Calculated properties

[r2SCAN with HSE06 band edges] cesium scandium double molybdate (CsScMo2O8) (P-3m1), F on the O site, crystallographic site 2d, x/a = 1/3, y/b = 2/3, z/c = 0.06 (remark: further charges may be stable): ZPL energy for hole capture by the 0 charge state = 3.97 eV, relaxation energy for hole capture in charge state 0 = 1.30 eV, average vibrational quantum for hole capture by a center of charge 0 = 82 meV, S (Huang–Rhys, lower bound) for h⁺ capture at q = 0 = 15.8, classical barrier height Eb for nonradiative h⁺ capture at q = 0 = 1.37 eV, peak emission energy Eem for hole capture at charge 0 (if radiative) = 2.67 eV